First-principles data

We ran r2SCAN on HSE06 geometries on the Ge-H pair (Ge$_{\mathrm{Al}}$–H$_{\mathrm{i}}$) in alpha-Al$_2$O$_3$ (charge +1, spin 1/2, about C1 symmetry, nucleus: Al with 6 O at 1.83 to 1.99 Å, 3.45 Å from the atom with the most spin) (remark: this charge is never the stable one; the isotropic part lacks core polarization) and found that its ²⁷Al Fermi contact coupling A$_{iso}$ is 12.9 MHz and its axial hyperfine coupling constant b of ²⁷Al with A∥ = a + 2b is 1.37 MHz.